DFT results

pair of neutral K and Sr atoms in vacuum, lowest electronic state found, spin-unrestricted | scalar-relativistic r2SCAN | expectation value of S² (3.25 Å apart) 0.79 | expectation value of S² (3.5 Å apart) 0.79 | expectation value of S² (3.75 Å apart) 0.79 | expectation value of S² (4 Å apart) 0.79
OH(ads) on clean Pt(111), coverage 0.94 per nm², intact | rev-vdW-DF2 (remark: the same calculation in r2SCAN+rVV10 missed its lab check) | adsorption energy (negative if bound) -2.41 eV
free-standing (111) slab of polar orthorhombic (Pca21) ZrO2 with 3 cation layers, polar axis c, with 4 H2O taken up on each face and 1 × (H⁺ taken off on the positive face and H⁺ added on the negative face) per 46 Å² cell | r2SCAN on r2SCAN+rVV10 geometries (remark: not checked against measurements; some molecules are loosely bound and turn easily; sensitive to the arrangement of H) | vacuum level at the polarization's positive face minus that at its negative face 0.59 eV
wurtzite AlN (space group P63mc), As migration by the interstitial mechanism, path: the lowest for long-range travel, charge -1 | DFT-r2SCAN (remark: not checked against measurements) | migration barrier 1.66 eV
pseudomorphic Os on clean W-terminated WC(0001) | RPBE (remark: the same calculation in r2SCAN+rVV10 missed its lab check on wetting) | energy per atom to add monolayer 1 from the unstrained bulk metal (negative if it wets) -0.17 eV | energy per atom to add monolayer 2 from the unstrained bulk metal 0.46 eV | energy per atom to add monolayer 3 from the unstrained bulk metal 0.07 eV | change in surface energy from the first monolayer, against the bulk metal -0.38 J/m² | binding energy per atom of the first monolayer against free atoms (positive if bound) 7.77 eV
amorphous InGaZnO4, In atom (neighbours O at 2.04, 2.13, 2.19, 2.20 and 2.24 Å; nearest metal Ga at 3.13 Å; 2.39 Å from the defect) at an O vacancy (charge +1; the missing O was bonded to 1 In, 1 Ga and 2 Zn; nearest metals Ga at 1.9 Å, Zn at 2.3 Å, In at 2.4 Å, Zn at 2.4 Å and In at 3.6 Å) | LAK on r2SCAN geometries (remark: not checked against measurements; a learned potential made the glass; it may ionize in a larger cell; the isotropic part lacks core polarization; this form is never the stable one in HSE06) | isotropic ¹¹⁵In hyperfine coupling 119 MHz | principal ¹¹⁵In hyperfine value (smallest in size) 113 MHz | principal ¹¹⁵In hyperfine value (middle in size) 114 MHz | principal ¹¹⁵In hyperfine value (largest in size) 132 MHz
I adatom overlayer on Co(0001), 0.85 nm² cell | RPBE//rev-vdW-DF2 (remark: not checked against measurements) | mean formation energy per adsorbate (8.2 per nm², against I2(g)) -0.88 eV
Cl-covered Ni(111) at a coverage of 1.6 Cl atoms/nm², starting from the clean surface, 0.62 nm² cell | r2SCAN+rVV10 (remark: this method missed its lab check on level shifts) | work function 4.97 eV | change in work function from the unmodified surface 0.03 eV
reaction dmbd* → CH3C(CH2)C(CH2)CH2* + H* on Ru/Si-terminated CsCl-type RuSi(110), dmbd: 2,3-dimethylbutadiene | optB88-vdW//rev-vdW-DF2 (remark: not checked against measurements) | reaction energy (each species adsorbed separately) 0.60 eV
alpha-Al2O3, C dopant on an O site (C_O), charge +3, spin 1/2, about C1 symmetry, nucleus: O with 1 C at 1.43 Å and 3 Al at 1.95 to 2.07 Å, 1.43 Å from the atom with the most spin | r2SCAN on HSE06 geometries | quadrupole coupling eQVzz/h of ¹⁷O -7.77 MHz | net spin on the atom (in its Voronoi cell) 0.066 electrons
second intermediate for Si-N bond breaking in silicon nitride wet etching (cluster model Si(NH2)F2-N(SiH3)2, aqueous, H2O attack assisted by H3PO4), 3 further explicit waters, etchant at 1 mol/L, associative path; at this point: adduct | B3LYP-D4/C-PCM | Si-N distance (bond to the leaving group) 1.722 Å | Si-O distance (new bond) 1.671 Å | angle between the new bond and the bond to the leaving group 122 degrees
low-cristobalite SiO2(101) (single-silanol coverage: 4.9 nm⁻²), band of the Si-O stretch of OH bonded to Hf and Si (mixed with the motion of the slab's own bonds; one mode per cell) at the reacting site before the step Hf-O-H* + HfCl4 → Hf-O-HfCl3* + HCl (earlier: HfCl4 binds at O-H and loses Cl as HCl, then H2O replaces the grafted group's Cl with OH, releasing HCl (three times)), 1.6 nm² cell | rev-vdW-DF2 | mean length of the stretching bonds 1.682 Å